Computed values

* gallium monophosphide, (110) film, ~12 Å thick, outermost P replaced by N: GGA-PBE work function Φ 4.86 eV
* TiNbW2Al12 in I4/mmm, #139: r²SCAN cell volume per atom 15.2 A^3/atom
* B2 NiAl in Pm-3m, (110) surface, 12.3 Å film: GGA-PBE surface energy γ 1.60 J/m^2
* o-hafnium(IV) oxide in Pca2_1, #29, (100) face, 5.3 Å slab: MACE-MPA-0 (machine-learned potential) surface energy γ 0.94 J/m^2